PET-OMAD-S (machine-learned potential) run on ordered Mg₀.₇₅Zn₀.₂₅O in Pm3̄m finished: arithmetic mean of the Voigt and Reuss shear moduli = 113.5 GPa, polycrystalline Young's modulus (Hill) = 279.3 GPa, frequency of the highest optical mode at Γ in the computed cell = 520.3 cm^-1, mixing energy relative to MgO and ZnO in the Fm3̄m structure = -8.013 meV/atom, νH = 0.231, longitudinal sound velocity vl (polycrystalline) = 8.548 km s⁻¹
PET-OMAD-S (machine-learned potential) run on Pd₂Nb in Immm finished: arithmetic mean of the Voigt and Reuss shear moduli = 81.91 GPa, polycrystalline Young's modulus (Hill) = 216.5 GPa, νH = 0.322, longitudinal sound velocity vl (polycrystalline) = 5.304 km s⁻¹, vt (polycrystal) = 2.718 km s⁻¹, elastic Debye temperature θD = 365.4 K
DFT-r2SCAN run on InAg₂Au in P3m1 (remark: without LO-TO splitting) finished: ω_max(Γ) = 156 cm^-1
DFT-PBEsol run on Nb₂CN in P6̄m2 finished: electronic density of states near the Fermi level (within about 0.2 eV) = 0.415 states/eV per atom
DFT-PBEsol run on LaAuGe in P63mc, +0.8% uniaxial strain along [0001] finished: ΔE vs. the undeformed cell = 0.317 meV/atom, uniaxial normal stress (compression negative) = 0.483 GPa
DFT-PBEsol run on GaAl2PSb2 in Cm, on the lattice of GaAl2AsSb2 finished: calculated band gap Eg = 0.66 eV
DFT-PBEsol run on AlB₂N₂P in I4̄m2, under biaxial strain of -1.2% in the (001) plane finished: lattice constant a = 2.934 Å, lattice parameter c = 12.77 Å, crystal density = 3.251 g/cc, ⟨dNN⟩ = 1.754 Å, shortest bond length from Al to its first coordination sphere = 1.860 Å, first-shell Al bond distance (max.) = 1.860 Å
DFT-PBEsol run on cubic BAs in F-43m, +1.5% biaxial strain in the (001) plane finished: crystal density = 5.109 g/cc, ⟨dNN⟩ = 2.084 Å, shortest bond length from B to its first coordination sphere = 2.084 Å, first-shell B bond distance (max.) = 2.084 Å, strain perpendicular to the (001) plane = -0.793 %; vs experiment: unstrained BAs (F-43m): density = 5.22 g/cm³